Computed values

| formula | system | functional | lowest Wiberg bond order from Cu to the ligand's carboxyl O | highest Wiberg bond order from Cu to the ligand's carboxyl O | Wiberg bond order from Cu to water |
|---|---|---|---|---|---|
| [Cu(C4H4O4)(H2O)]⁻(aq) | distorted T-shaped, singlet, ligand bound by 2 carboxyl O; ligand, in any protonation state: succinate | ωB97M-V/SMD//B3LYP-D4 with no outer waters | 0.08 | 0.21 | 0.16 |